DFT results

an N-vacancy–2H complex near the interface of a Si₃N₄ overlayer on the polar GaN faces (6.0 Å into the GaN from interface 2, the N face, (000-1), of GaN against Si3N4) was studied in HSE06 (remark: one site in one model; its depth differs with its charge; not checked against measurements), where its total energy gain from adding 2 free H atoms, charge state +3 throughout equals 7.06 eV, its total energy gain from adding 2 free H atoms, charge state +2 throughout equals 5.08 eV, its energy gained on binding 2 isolated hydrogen atoms, Fermi level at the VBM of GaN equals 7.06 eV and its E_bind (positive = bound) referenced to 2 H atoms in vacuum, EF = (E_VBM + E_CBM)/2 of GaN equals 4.49 eV.

An oxygen interstitial adjacent to a hydrogen interstitial (Oᵢ–Hᵢ) in zinc-blende Si₀.₅Ge₀.₅ (an ordered alloy, net spin 0 μB at charge +1 and 1 μB at charge 0, in a metastable form at charge 0) was studied in r2SCAN (remark: one charge is never the lowest (negative U); one charge would lose its carrier to a band; depends on the cell's size; such values missed their lab check), where its full width at half maximum of the emission band at 0 K for hole capture at charge 0 equals 0.04 eV.

Within HSE06-D3(BJ)//r2SCAN+rVV10 with a ωB97M-V cluster correction, the etch step (*Si)(*SiF)2SiF + H2O(g) → (*Si)(*SiF)2Si(OH) + HF(g) (H2O replacing F) on F-covered Si(110) with one adatom bound to each topmost Si (1.25 nm² cell) (remark: not checked against measurements; includes a rearrangement after desorption) is found to have a desorption energy of the gas-phase product of -0.28 eV.

Mo on Ge's site in diamond-cubic Ge (Fd-3m) (in its lowest form at each charge) was studied in DD-r2SCAN (remark: the spin is unsure), where its lowest of the three principal elastic dipole components, charge -1, Fermi level pinned to the VBM (positive = lattice dilation) equals 1.4 eV, its intermediate principal double-force moment of the defect (elastic dipole, positive = expansive), charge -1, Fermi level at the top of the valence band equals 1.4 eV and its largest eigenvalue of the defect force-dipole tensor at charge -1, with the Fermi level at the valence band edge (positive when the defect expands the lattice) equals 3.1 eV.

Within HSEsol, a copper interstitial adjacent to a germanium atom occupying a silicon lattice site (Cuᵢ–Ge_Si) in α-quartz SiO₂ (P3₂21) (in its lowest form at each charge) (remark: the supercell may bias an open shell's anisotropy; not checked against measurements) is found to have a lowest of the three principal elastic dipole components, charge +2, Fermi level pinned to the VBM (positive = lattice dilation) of -2.8 eV, an intermediate principal double-force moment of the defect (elastic dipole, positive = expansive), charge +2, Fermi level at the top of the valence band of -1.2 eV and a largest eigenvalue of the defect force-dipole tensor at charge +2, with the Fermi level at the valence band edge (positive when the defect expands the lattice) of 3.8 eV.

Ti(CH₃CH(CH₃)O)3* → Ti(CH₃CH(CH₃)O)2* + CH₃CH(CH₃)O* on the Si/Ti-terminated Ti₅Si₃(0001) surface was studied in optB88-vdW//rev-vdW-DF2 (remark: the same calculation in rev-vdW-DF2 missed its lab check; the program warned about an electronic state), where its activation barrier relative to the adsorbed reactant equals 0.62 eV.

the reaction CH3CH2OH* → CH2CH2OH* + H* on Ru(0001) precovered with 2.9 CH2CHCH2 per nm² (1.02 nm² cell) was studied in optB88-vdW//rev-vdW-DF2 (remark: the same calculation in rev-vdW-DF2 missed its lab check on clean surfaces' barriers; any barrier to entering the layer is left out), where its apparent activation energy relative to the gas-phase reactant equals 0.26 eV.

Magnesium diffusion via vacancies in ZrB₂ (P6/mmm) (on Zr's site, paired with a vacancy of Zr) was studied in r2SCAN (remark: this method missed its lab check; may not be converged with the cell's size), where its activation energy of diffusion at a fixed vacancy concentration equals 5.55 eV.